First-principles data

Ir(CH2CHCH2)3 adsorbed on Ir(111) precovered with 5.0 O per nm², 1.61 nm² cell
functional: rev-vdW-DF2
nearest surface Ir distance from adsorbate C: 2.15 angstrom
nearest surface Ir distance from adsorbate H: 1.98 angstrom
d_max(Ir-C) within the adsorbate: 2.19 angstrom
r_max(C–C), adsorbate-internal bonds: 1.48 angstrom
carbon–hydrogen bond length in the adsorbate: 1.17 angstrom